With WC, we obtain for orthorhombic GaInN2 in Pmc21, no. 26 (remark: doubtful: it includes the strain energy of another functional's geometry) a formation energy of -0.26 eV/atom. Calculations on monoclinic Ge2N4Si in Cc, no. 9 (+2.4% isotropic strain within the (001) plane) with PBEsol yield a longest distance from Ge to its first shell of neighbours of 1.892 Å and a strain normal to the (001) plane of -1.478 %. Calculations on tetragonal hafnium germanate in P-421m, no. 113 with PBE0 yield a calculated band gap of 4.80 eV. Calculations on hexagonal BeHgS2 in P63mc, no. 186 with PBEsol yield a density of 5.912 g/cm³, a mean distance to the nearest neighbour of 2.195 Å, a lattice constant a of 3.717 Å, a lattice constant c of 12.85 Å and a mean distance from the Be site to its 4 nearest neighbours of 2.186 Å. Calculations on trigonal Cd6S2Se3Te in P3m1, no. 156 with PBEsol yield a lowest optical phonon at the zone centre (negative if imaginary) of 15.60 cm⁻¹. Calculations on Al4As3Sb in Pmm2 (-1.6% biaxial strain in the (100) plane) with GFN1-xTB (tight binding) yield an energy relative to the unstrained cell of 4.140 meV/atom and a mean in-plane stress, positive in tension of -1.829 GPa. With WC, we obtain for hexagonal tantalum phosphide in P-6m2, no. 187 (at 2.5 gigapascals) a density of states within about 0.2 eV of the Fermi level of 0.144 states/eV per atom. With r²SCAN+rVV10, we obtain for rhombohedral Mg2O6SiTi in R3, no. 146 a formation energy of -3.17 eV/atom.